At the r²SCAN level, InAg2YO4 (P-3m1, #164) shows a second-order elastic constant C11 of 175 GPa, a second-order elastic constant C12 of 69.7 GPa, a second-order elastic constant C13 of 82.7 GPa, a second-order elastic constant C33 of 289 GPa, a second-order elastic constant C44 of 9.5 GPa and a second-order elastic constant C14 of -1.2 GPa.
At the r²SCAN level, AgCrHfS4 (Imma) shows a second-order elastic constant C11 of 117 GPa, a second-order elastic constant C12 of 52.2 GPa, a second-order elastic constant C13 of 66.0 GPa, a second-order elastic constant C22 of 146 GPa, a second-order elastic constant C23 of 68.6 GPa and a second-order elastic constant C33 of 101 GPa.
At the r²SCAN level, Au2O2(SO4) (Pc) shows a second-order elastic constant C11 of 116 GPa, a second-order elastic constant C12 of 45.9 GPa, a second-order elastic constant C13 of 38.8 GPa, a second-order elastic constant C22 of 105 GPa, a second-order elastic constant C23 of 31.6 GPa and a second-order elastic constant C33 of 42.3 GPa.
According to r²SCAN, AuNi4Zr (F-43m, #216) has a second-order elastic constant C11 of 314 GPa, a second-order elastic constant C12 of 146 GPa and a second-order elastic constant C44 of 105 GPa.